First-principles data

H/Si(110) (H-capped everywhere but the reacting site), band of the Si-Cl stretch of Cl bonded to Si (one mode per cell) at the reacting site before the step SiH2Cl* → SiH* + HCl(g) (at two bonded surface atoms (Si-SiH2Cl and Si-H)), 1.3 nm² surface cell
functional: PBEsol
wave number (harmonic): 521 cm^-1

α-cristobalite SiO2(101) with 4.9 single silanols per nm², band of the O-H stretch of hydrogen-bonded OH bonded to Si (the lower in wavenumber of 2 such; one mode per cell) at the reacting site after the step O-H* + Mo(NtBu)2(NMe2)2 → O-Mo(NtBu)2(NMe2)* + HNMe2, 1.6 nm² cell
functional: rev-vdW-DF2
remark: such values missed their lab check in r2SCAN+rVV10; the product may have lower forms
wave number (harmonic): 2928 cm^-1

β-Si3N4 (space group P63/m, No. 176), pair made of Mg substituting for Si and the N vacancy, charge -1, Cs symmetry, local vibrational mode: the highest of 2, mostly of atoms other than the defect's Mg
functional: RPBE at r²SCAN's lattice
wave number within the harmonic approximation: 1188 cm^-1

OH-covered monoclinic HfO2(-111) (2.3 terminal OH nm⁻², 2.3 bridging OH nm⁻²), band of the bend of OH bonded to two Hf (the 4th highest in wavenumber of 4 such; one mode per cell) at the reacting site after the step O-H* + SiMe3(NMe2) → O-SiMe3* + HNMe2, 1.3 nm² surface cell
functional: PBEsol
remark: such values missed their lab check in r2SCAN+rVV10; the product may have lower forms
wave number (harmonic): 719 cm^-1